Computed values

Crystal & Symmetry & Method & Remark & Net moment [μB per atom] \\
\hline
orthorhombic RbSiON & Iba2, No. 45 & DFT (r2SCAN) & - & 0.00 \\
K2GeF6 & P-3m1 & DFT (r2SCAN) & - & 0.00 \\
triclinic Fe$_{2}$VO$_{5}$ & P$\bar{1}$, No. 2 & DFT (r2SCAN) & - & 0.00 \\
AgAuF8 & C2/m & DFT-PBE & - & 0.00 \\
NdRuSi & P4/nmm & DFT (r2SCAN) & 4f moments left out & 0.00 \\
Ca2ZnN2 & I4/mmm & DFT (r2SCAN) & - & 0.00 \\
cubic LiCuZnGa & F$\bar{4}$3m, No. 216 & DFT (r2SCAN) & - & 0.00 \\
LuAcO3 & I4/mcm & hybrid DFT (HSE06) & - & 0.00 \\
tetragonal LiAlTe$_{2}$ & P4$_{1}$2$_{1}$2, No. 92 & DFT (r2SCAN) & - & 0.00 \\
rhombohedral NaSbBr$_{6}$ & R$\bar{3}$, No. 148 & r2SCAN+rVV10 & - & 0.00 \\
tetragonal Li$_{2}$YSi$_{2}$ & I4/mmm, No. 139 & DFT-PBE & - & 0.00 \\
cubic Li$_{3}$PS$_{4}$ & P$\bar{4}$3m, No. 215 & hybrid DFT (HSE06) & - & 0.00 \\
rhombohedral NaNi$_{2}$TeO$_{6}$ & R3, No. 146 & r2SCAN+rVV10 & - & 0.00 \\
monoclinic NaSbO$_{2}$ & C2/c, No. 15 & DFT-PBE & - & 0.00 \\
hexagonal RbMgAs & P$\bar{6}$m2, No. 187 & DFT (r2SCAN) & - & 0.00 \\
Gd4BiO4Br & P42/mmc & r2SCAN+rVV10 & - & 0.00 \\
orthorhombic MnSiTe$_{2}$ & Pmn2$_{1}$, No. 31 & r2SCAN+rVV10 & - & 0.00 \\
hexagonal LiCa$_{2}$Sb & P6$_{3}$/mmc, No. 194 & DFT-PBE & - & 0.00 \\
tetragonal Nd$_{2}$Au$_{2}$Bi & P4/mbm, No. 127 & DFT-PBE & 4f moments left out & 0.00 \\
MgZrCu2Sn2 & I-42d & DFT-PBE & - & 0.00 \\
monoclinic Pb$_{3}$Se$_{2}$Br$_{2}$ & C2/m, No. 12 & HSEsol & - & 0.00 \\
orthorhombic MnFe$_{2}$N$_{3}$ & Cmc2$_{1}$, No. 36 & DFT (r2SCAN) & - & 0.00 \\
LaEuAlO4 & I4mm & DFT (r2SCAN) & - & 0.00 \\
monoclinic MoPoCl$_{2}$ & Cm, No. 8 & r2SCAN+U+rVV10 & - & 0.00 \\
BeGeN2 & Pm & hybrid DFT (HSE06) & - & 0.00 \\
monoclinic NaY$_{2}$CoO$_{6}$ & P2$_{1}$/c, No. 14 & DFT-PBE & - & 0.20 \\
hexagonal SrBe$_{3}$O$_{4}$ & P$\bar{6}$2c, No. 190 & DFT-PBE & - & 0.00 \\
triclinic Na$_{2}$Ni$_{2}$O$_{4}$I & P$\bar{1}$, No. 2 & DFT (r2SCAN) & the magnetic order is undecided & 0.00 \\
monoclinic Pd$_{2}$S$_{3}$Cl & C2/m, No. 12 & r2SCAN+rVV10 & - & 0.00 \\
monoclinic La$_{2}$CrOI$_{6}$ & P2$_{1}$/m, No. 11 & r2SCAN+U & - & 0.00 \\
orthorhombic WMoNi$_{2}$Ir$_{2}$ & Pmma, No. 51 & DFT (r2SCAN) & - & 0.00 \\
trigonal Ba$_{9}$Dy$_{4}$Ga$_{2}$O$_{18}$ & P$\bar{3}$c1, No. 165 & hybrid DFT (HSE06) & 4f moments left out & 0.00 \\